Task: estimate the r²SCAN+U result for monoclinic CaF4Fe (#15).
Answer: vibrational free energy (50 K) 47 meV/atom, vibrational free energy (100 K) 45 meV/atom, vibrational free energy (200 K) 33 meV/atom, vibrational free energy (298 K) 12 meV/atom, vibrational free energy (600 K) -92 meV/atom and vibrational free energy (1000 K) -288 meV/atom

Q: What does HSE06 + SOC give for electrons in monoclinic AsBiIr (#14)?
A: The Seebeck coefficient at 900 K (doping 1e+18 per cm³) is 18 μV/K, the Seebeck coefficient at 900 K (doping 1e+19 per cm³) is -110 μV/K, the Seebeck coefficient at 900 K (doping 1e+20 per cm³) is -199 μV/K and the Seebeck coefficient at 900 K (doping 1e+21 per cm³) is -96 μV/K.